DFT results

gas-phase oxidative-addition pathway from RhCl(CO)2 + SiH4 to RhH(SiH3)Cl(CO)2 by PBE0-D3(BJ)//ωB97X-D3(BJ) (remark: the same calculation in ωB97M-V missed its lab check on activation energies; a lower saddle may exist) -> ΔH_TS (298 K, singlet, step 2 of 2, vs. separated reactants) -66.7 kJ mol⁻¹